First-principles data

Within LDA, Cl6 Li2 Th1 in P-31m is found to have an absorption length at 30.4 nm (TDDFT) of 104.0 nm, an absorption length at 58.4 nm (TDDFT) of 10.7 nm, a 30.4 nm reflectivity calculated with time-dependent DFT of 0.43 %, a 58.4 nm reflectivity calculated with time-dependent DFT of 6.7 % and an optical penetration depth at 30.4 nm divided by that at 58.4 nm of 9.7.
O2 Sb2 Sr3 Te4 in C2/m was studied in r2SCAN+rVV10, where its magnetic moment equals 0.0 μ_B/atom.